Relaxed structures from a DFT study of O on C's site at the Si core of the 90° Shockley partial in SiC (F-43m)

They can include metastable forms and reference structures, such as a clean host or a free molecule. Learned potentials proposed many of the starting structures, and made any amorphous part.

The defect in the dipole's cell (C287OSi288), relaxed in r2SCAN:
576
Lattice="15.0888 -15.1411 0.0158 16.9147 15.1411 -0.0209 0 0 12.3218" pbc="T T T"
Si 17.441 -12.253 0.022
C 12.054 -10.414 0.011
C 17.389 -10.377 0.01
Si 13.832 -9.772 0.01
C 8.447 -7.897 0.023
C 13.823 -7.879 0.007
Si 15.605 -7.246 0.006
C 15.645 -5.358 0.005
C 20.929 -5.377 0.005
Si 22.703 -4.783 0.021
Si 12.09 -4.715 0.004
Si 17.432 -4.728 0.003
C 22.756 -2.899 0.023
C 27.851 -2.917 0.007
C 17.539 -2.841 0
Si 2.896 -2.187 0.005
Si 14.031 -2.196 0.001
C 2.652 -0.286 0.02
C 14.286 -0.312 0.002
Si 0.809 0.334 0.002
Si 6.044 0.401 0.042
C 16.272 2.212 -0.003
C 27.27 2.156 0.006
Si 18.076 2.843 -0.006
Si 29.041 2.832 -0.006
Si 12.816 2.896 -0.002
C 18.15 4.732 0
C 23.55 4.676 0.029
C 12.861 4.762 0.004
Si 25.351 5.325 0.008
Si 14.628 5.378 0.001
Si 19.949 5.353 0.002
C 9.34 7.242 -0.004
C 19.966 7.247 0.002
C 14.637 7.256 0.005
Si 11.106 7.853 0.018
Si 16.405 7.891 -0.002
Si 21.756 7.875 0.012
C 11.085 9.715 0.046
C 16.372 9.78 -0.005
C 21.731 9.765 0.015
Si 12.833 10.355 0.005
Si 18.144 10.411 -0.012
C 18.049 12.309 -0.015
Si 14.478 12.907 -0.018
C 6.588 -2.843 0.091
Si 10.896 0.491 0.125
Si 23.543 2.754 0.065
Si 24.527 -2.323 0.17
C 25.06 -0.501 0.606
Si 8.781 0.496 1.16
C 26.595 -0.495 1.316
C 13.053 -12.934 1.547
C 14.736 -10.401 1.549
C 20.028 -10.359 1.528
C 11.131 -7.888 1.549
C 16.49 -7.875 1.546
C 21.776 -7.878 1.536
Si 12.928 -7.251 1.549
Si 23.548 -7.291 1.549
Si 18.26 -7.242 1.544
C 12.969 -5.351 1.549
C 18.293 -5.364 1.543
Si 9.368 -4.674 1.512
Si 14.771 -4.726 1.547
Si 20.068 -4.749 1.545
C 20.151 -2.866 1.539
C 14.878 -2.833 1.547
C 9.419 -2.735 1.455
Si 11.335 -2.158 1.527
Si 16.695 -2.201 1.539
C 22.173 -0.382 1.489
C 16.932 -0.316 1.525
Si 18.759 0.313 1.498
Si 30.178 0.313 1.51
C 3.252 2.244 1.533
C 13.639 2.22 1.539
C 18.957 2.199 1.527
C 8.438 2.316 1.46
Si 20.793 2.804 1.533
Si 4.971 2.918 1.522
Si 10.195 2.945 1.523
Si 15.42 2.851 1.539
C 15.492 4.737 1.541
C 20.846 4.707 1.542
C 26.246 4.659 1.541
C 10.215 4.794 1.536
Si 6.695 5.409 1.507
Si 11.988 5.381 1.543
Si 17.274 5.369 1.539
C 17.292 7.26 1.54
Si 13.75 7.873 1.546
Si 19.077 7.891 1.538
C 13.718 9.75 1.548
C 19.043 9.789 1.537
Si 15.471 10.395 1.535
Si 20.827 10.416 1.536
C 15.379 12.283 1.523
Si 17.12 12.927 1.522
C 16.9 14.824 1.515
Si 14.808 -12.288 1.553
Si 11.129 -9.804 1.553
Si 16.499 -9.757 1.551
Si 7.551 -7.248 1.567
C 23.545 -5.444 1.558
C 7.56 -5.326 1.558
Si 25.295 -4.838 1.624
C 3.835 -2.814 1.553
Si 21.927 -2.271 1.553
Si 26.97 -2.33 1.554
Si 5.623 -2.161 1.574
C 5.313 -0.26 1.585
C 11.738 -0.296 1.583
Si 13.489 0.33 1.556
Si 3.469 0.361 1.574
Si 26.27 2.725 1.553
Si 22.657 5.324 1.568
C 11.989 7.243 1.555
C 22.673 7.24 1.552
C 25.267 -2.995 1.715
C 24.384 2.104 1.657
Si 23.922 0.232 1.869
C 9.078 -0.277 2.888
Si 8.597 -2.112 3.024
C 29.286 -0.337 3.01
Si 21.341 0.269 3.018
Si 27.405 0.263 2.963
Si 7.573 2.949 3.013
C 7.576 4.802 3.04
C 15.712 -12.922 3.089
Si 17.456 -12.276 3.096
C 12.051 -10.423 3.089
C 17.392 -10.394 3.087
Si 13.83 -9.777 3.089
Si 19.145 -9.752 3.081
C 8.448 -7.897 3.103
C 13.824 -7.884 3.087
C 19.131 -7.883 3.082
Si 20.895 -7.269 3.079
Si 10.236 -7.234 3.088
Si 15.605 -7.248 3.086
C 15.646 -5.36 3.084
C 20.905 -5.414 3.084
C 10.261 -5.305 3.075
Si 22.672 -4.844 3.091
Si 6.658 -4.652 3.095
Si 12.08 -4.704 3.088
Si 17.431 -4.729 3.083
C 22.679 -3.019 3.089
C 27.854 -2.903 3.101
C 12.165 -2.804 3.096
C 17.535 -2.844 3.079
C 6.647 -2.671 3.102
Si 2.874 -2.203 3.089
Si 14.022 -2.19 3.09
Si 19.326 -2.22 3.076
C 2.624 -0.304 3.087
C 14.286 -0.306 3.108
C 19.545 -0.334 3.056
Si 0.822 0.326 3.073
Si 10.854 0.347 3.089
Si 16.098 0.326 3.084
C 11.007 2.238 3.058
C 16.279 2.213 3.077
C 21.657 2.155 3.096
C 27.245 2.16 3.065
C 5.814 2.352 3.064
Si 18.084 2.842 3.072
Si 29.031 2.82 3.061
Si 12.785 2.856 3.075
C 12.843 4.736 3.082
C 18.157 4.735 3.077
C 23.547 4.675 3.13
Si 25.354 5.322 3.089
Si 9.341 5.401 3.072
Si 14.617 5.364 3.081
Si 19.957 5.358 3.082
C 14.629 7.245 3.084
C 9.338 7.253 3.081
C 19.978 7.263 3.08
Si 11.109 7.848 3.101
Si 16.399 7.882 3.08
Si 21.775 7.901 3.082
C 11.094 9.699 3.128
C 16.363 9.771 3.077
C 21.767 9.827 3.077
Si 12.831 10.358 3.093
Si 18.128 10.404 3.072
C 18.032 12.297 3.065
Si 14.472 12.915 3.056
Si 6.008 0.502 3.213
Si 23.533 2.755 3.186
Si 24.36 -2.348 3.267
C 23.847 -0.516 3.731
Si 8.099 0.51 4.25
C 22.306 -0.502 4.404
C 26.739 -0.383 4.548
C 8.43 2.321 4.546
C 13.038 -12.938 4.623
Si 14.804 -12.296 4.628
C 14.733 -10.406 4.628
C 20.027 -10.361 4.628
Si 11.148 -9.782 4.63
Si 16.498 -9.765 4.626
C 11.143 -7.875 4.625
C 16.487 -7.881 4.625
C 21.777 -7.877 4.619
Si 23.548 -7.281 4.636
Si 7.548 -7.238 4.64
Si 12.934 -7.246 4.626
Si 18.257 -7.248 4.621
C 12.973 -5.35 4.623
C 18.288 -5.371 4.623
C 23.547 -5.428 4.644
C 7.553 -5.305 4.638
Si 20.062 -4.763 4.622
Si 9.364 -4.671 4.627
Si 14.774 -4.725 4.624
C 20.137 -2.89 4.62
C 3.81 -2.831 4.626
C 14.886 -2.837 4.623
C 9.402 -2.735 4.621
Si 21.909 -2.328 4.61
Si 26.965 -2.274 4.632
Si 5.58 -2.158 4.635
Si 16.697 -2.201 4.62
C 16.933 -0.316 4.62
Si 3.416 0.337 4.648
Si 13.429 0.341 4.646
Si 18.739 0.317 4.602
Si 30.155 0.31 4.571
C 3.249 2.233 4.622
C 13.629 2.223 4.619
C 18.945 2.205 4.616
Si 15.419 2.848 4.616
Si 20.774 2.82 4.621
Si 26.34 2.803 4.638
Si 4.972 2.913 4.619
Si 10.189 2.902 4.596
C 15.49 4.735 4.62
C 20.839 4.719 4.627
C 26.282 4.703 4.623
C 10.212 4.767 4.607
Si 22.649 5.338 4.649
Si 6.696 5.405 4.591
Si 11.982 5.371 4.625
Si 17.275 5.366 4.619
C 11.987 7.236 4.637
C 17.29 7.256 4.619
C 22.667 7.255 4.63
Si 13.75 7.868 4.626
Si 19.073 7.885 4.62
C 13.718 9.742 4.627
C 19.04 9.78 4.613
Si 15.466 10.395 4.615
Si 20.823 10.417 4.614
C 15.376 12.286 4.603
Si 17.117 12.93 4.603
C 16.892 14.825 4.585
Si 25.305 -4.826 4.683
C 25.282 -2.975 4.739
Si 11.293 -2.156 4.651
C 5.159 -0.284 4.685
C 11.564 -0.269 4.692
C 24.559 2.137 4.741
Si 24.992 0.257 4.953
C 7.817 -0.282 5.963
Si 21.513 0.26 6.048
Si 8.322 -2.143 6.1
C 19.632 -0.337 6.102
C 29.368 -0.34 6.128
Si 27.571 0.262 6.082
C 21.689 2.156 6.137
C 5.867 2.258 6.146
Si 7.583 2.939 6.098
C 7.575 4.793 6.125
Si 9.343 5.39 6.146
C 18.038 12.3 6.148
Si 14.477 12.906 6.145
C 15.706 -12.922 6.17
Si 17.45 -12.274 6.167
C 12.054 -10.415 6.172
C 17.391 -10.389 6.166
Si 13.832 -9.773 6.169
Si 19.143 -9.733 6.159
C 8.447 -7.891 6.178
C 13.824 -7.88 6.167
C 19.136 -7.863 6.162
Si 10.239 -7.243 6.165
Si 15.605 -7.246 6.165
Si 20.906 -7.249 6.16
C 15.646 -5.358 6.165
C 20.929 -5.378 6.166
C 10.274 -5.33 6.153
Si 22.703 -4.784 6.182
Si 6.606 -4.705 6.184
Si 12.088 -4.716 6.163
Si 17.432 -4.728 6.163
C 22.756 -2.9 6.184
C 27.851 -2.917 6.169
C 6.528 -2.805 6.171
C 12.196 -2.822 6.159
C 17.539 -2.841 6.161
Si 2.883 -2.2 6.177
Si 14.031 -2.196 6.162
Si 19.337 -2.218 6.152
C 2.617 -0.305 6.197
C 14.284 -0.312 6.164
Si 0.81 0.325 6.164
Si 16.087 0.325 6.152
Si 6.048 0.363 6.186
C 16.273 2.213 6.158
C 27.27 2.154 6.167
C 11.064 2.346 6.152
Si 18.077 2.844 6.155
Si 23.544 2.754 6.225
Si 29.042 2.83 6.155
Si 12.82 2.899 6.16
C 18.151 4.734 6.161
C 23.55 4.675 6.188
C 12.864 4.765 6.165
Si 25.352 5.327 6.166
Si 14.628 5.379 6.163
Si 19.95 5.354 6.166
C 9.34 7.243 6.157
C 14.636 7.256 6.166
C 19.968 7.252 6.164
Si 11.106 7.853 6.179
Si 16.403 7.888 6.161
Si 21.76 7.885 6.171
C 11.084 9.715 6.208
C 16.365 9.775 6.155
C 21.735 9.788 6.152
Si 12.832 10.355 6.166
Si 18.13 10.407 6.155
Si 24.527 -2.324 6.331
Si 10.908 0.5 6.298
C 25.06 -0.501 6.767
Si 8.805 0.509 7.325
C 26.595 -0.495 7.478
C 9.422 -2.734 7.608
C 22.173 -0.382 7.649
C 8.441 2.325 7.624
C 13.052 -12.934 7.708
Si 14.808 -12.288 7.708
C 14.736 -10.4 7.708
C 20.027 -10.356 7.689
Si 11.129 -9.804 7.713
Si 16.499 -9.757 7.703
C 11.131 -7.887 7.708
C 16.49 -7.875 7.704
C 21.776 -7.877 7.697
Si 12.928 -7.251 7.708
Si 23.548 -7.29 7.709
Si 7.547 -7.241 7.72
Si 18.26 -7.242 7.702
C 12.969 -5.351 7.708
C 18.293 -5.363 7.703
C 23.545 -5.444 7.719
C 7.551 -5.314 7.718
Si 9.363 -4.67 7.673
Si 14.771 -4.726 7.706
Si 20.068 -4.748 7.705
C 20.151 -2.866 7.7
C 3.838 -2.813 7.725
C 14.878 -2.833 7.708
Si 21.927 -2.27 7.713
Si 26.97 -2.33 7.716
Si 5.628 -2.157 7.737
Si 11.336 -2.159 7.685
Si 16.695 -2.201 7.699
C 16.932 -0.316 7.686
Si 13.49 0.329 7.721
Si 18.759 0.313 7.658
Si 30.177 0.314 7.674
Si 3.471 0.364 7.717
C 3.253 2.246 7.692
C 13.64 2.22 7.701
C 18.957 2.199 7.688
Si 26.27 2.725 7.713
Si 20.793 2.804 7.694
Si 4.972 2.921 7.666
Si 10.197 2.95 7.683
Si 15.421 2.851 7.701
C 15.492 4.737 7.702
C 20.845 4.706 7.704
C 26.246 4.66 7.699
C 10.217 4.797 7.697
Si 22.657 5.323 7.727
Si 6.695 5.41 7.664
Si 11.989 5.383 7.704
Si 17.274 5.369 7.702
C 11.99 7.245 7.716
C 22.672 7.238 7.707
C 17.291 7.26 7.702
Si 13.751 7.874 7.708
Si 19.076 7.891 7.704
C 13.719 9.751 7.71
C 19.039 9.789 7.694
Si 15.471 10.396 7.699
Si 20.823 10.412 7.691
C 15.38 12.283 7.687
Si 17.121 12.928 7.688
C 16.899 14.824 7.684
Si 25.296 -4.837 7.786
C 5.323 -0.256 7.811
C 11.742 -0.3 7.752
C 24.384 2.104 7.817
C 25.267 -2.995 7.876
Si 23.922 0.232 8.029
C 9.06 -0.265 9.06
Si 27.404 0.264 9.125
C 15.711 -12.915 9.249
Si 17.447 -12.254 9.241
C 12.051 -10.421 9.25
C 17.389 -10.381 9.243
Si 13.83 -9.776 9.248
Si 19.144 -9.744 9.236
C 13.823 -7.883 9.247
C 19.131 -7.878 9.242
Si 20.896 -7.266 9.239
Si 10.233 -7.233 9.247
Si 15.605 -7.248 9.245
C 15.646 -5.361 9.244
C 20.905 -5.412 9.245
C 10.263 -5.304 9.231
Si 12.08 -4.704 9.246
Si 17.431 -4.729 9.243
C 22.679 -3.018 9.25
C 17.535 -2.844 9.24
C 6.718 -2.672 9.197
Si 19.326 -2.22 9.237
Si 8.606 -2.112 9.17
C 19.545 -0.334 9.216
C 29.284 -0.335 9.173
Si 0.821 0.336 9.234
Si 16.1 0.325 9.246
Si 21.34 0.269 9.178
C 11.007 2.24 9.219
C 16.279 2.212 9.238
C 27.245 2.161 9.226
C 5.81 2.36 9.223
Si 18.083 2.841 9.233
Si 29.03 2.821 9.221
Si 12.786 2.857 9.236
Si 7.578 2.96 9.169
C 12.843 4.737 9.243
C 18.155 4.732 9.238
C 7.574 4.808 9.202
Si 25.352 5.322 9.245
Si 9.342 5.403 9.232
Si 14.619 5.365 9.242
Si 19.954 5.354 9.245
C 14.631 7.247 9.245
C 9.338 7.254 9.242
C 19.973 7.253 9.242
Si 16.401 7.886 9.243
Si 21.766 7.888 9.234
C 16.369 9.776 9.238
C 21.749 9.789 9.204
Si 18.141 10.409 9.24
C 18.045 12.307 9.229
Si 14.472 12.917 9.218
C 8.446 -7.898 9.255
Si 22.672 -4.843 9.252
Si 6.631 -4.663 9.3
C 27.855 -2.903 9.263
C 12.166 -2.806 9.256
Si 2.89 -2.189 9.26
Si 14.022 -2.191 9.251
C 2.656 -0.282 9.262
C 14.29 -0.307 9.271
Si 10.85 0.351 9.252
C 21.657 2.154 9.256
Si 23.532 2.756 9.347
C 23.547 4.675 9.289
Si 11.11 7.848 9.262
C 11.094 9.7 9.29
Si 12.832 10.358 9.255
Si 24.36 -2.347 9.428
Si 6 0.534 9.361
C 23.846 -0.515 9.892
Si 8.079 0.5 10.423
C 22.305 -0.502 10.565
C 26.737 -0.382 10.709
Si 30.154 0.312 10.732
C 8.419 2.312 10.705
C 16.898 14.831 10.746
C 13.038 -12.936 10.784
Si 14.802 -12.29 10.789
C 14.733 -10.402 10.79
C 20.026 -10.347 10.788
Si 11.147 -9.781 10.791
Si 16.496 -9.759 10.787
C 11.141 -7.874 10.785
C 16.487 -7.877 10.786
C 21.778 -7.873 10.781
Si 23.549 -7.279 10.798
Si 7.557 -7.25 10.799
Si 12.933 -7.246 10.786
Si 18.257 -7.245 10.783
C 12.973 -5.35 10.783
C 18.288 -5.37 10.784
C 23.547 -5.427 10.805
C 7.584 -5.34 10.802
Si 20.062 -4.762 10.783
Si 25.305 -4.825 10.844
Si 9.37 -4.683 10.786
Si 14.774 -4.726 10.785
C 20.137 -2.89 10.781
C 3.815 -2.784 10.789
Si 5.701 -2.799 10.78
C 14.885 -2.838 10.784
C 9.401 -2.735 10.78
Si 21.909 -2.327 10.772
Si 26.964 -2.273 10.793
Si 11.294 -2.158 10.811
Si 16.697 -2.201 10.781
C 11.566 -0.271 10.849
C 16.935 -0.317 10.781
O 5.053 0.041 10.844
Si 13.431 0.34 10.805
Si 18.739 0.316 10.763
Si 3.341 0.435 10.808
C 13.628 2.222 10.78
C 18.945 2.204 10.777
C 3.232 2.283 10.781
Si 15.418 2.848 10.777
Si 20.774 2.819 10.782
Si 26.339 2.806 10.799
Si 4.97 2.942 10.777
Si 10.186 2.898 10.756
C 15.49 4.736 10.781
C 20.839 4.715 10.788
C 26.28 4.706 10.783
C 10.208 4.764 10.768
Si 22.648 5.336 10.81
Si 6.698 5.412 10.753
Si 11.982 5.37 10.786
Si 17.275 5.368 10.779
C 11.987 7.235 10.798
C 17.292 7.258 10.781
C 22.666 7.252 10.789
Si 13.751 7.868 10.787
Si 19.078 7.889 10.781
C 13.722 9.743 10.788
C 19.06 9.788 10.775
Si 15.471 10.397 10.777
Si 20.883 10.425 10.769
C 15.38 12.29 10.763
Si 17.125 12.933 10.764
C 25.282 -2.974 10.9
C 24.559 2.138 10.902
Si 24.99 0.258 11.114
C 7.76 -0.294 12.104
Si 21.513 0.26 12.21
Si 27.57 0.263 12.242
C 15.705 -12.916 12.332
Si 19.143 -9.728 12.325
C 19.136 -7.86 12.324
Si 10.238 -7.243 12.326
Si 20.907 -7.247 12.322
C 10.279 -5.33 12.317
Si 6.605 -4.735 12.323
C 12.195 -2.822 12.322
Si 8.332 -2.155 12.269
Si 19.337 -2.218 12.313
C 19.632 -0.337 12.263
C 29.366 -0.339 12.287
Si 16.088 0.325 12.312
C 21.689 2.155 12.299
C 5.861 2.265 12.3
C 11.057 2.338 12.312
Si 7.585 2.943 12.26
C 7.573 4.794 12.286
Si 9.343 5.389 12.307
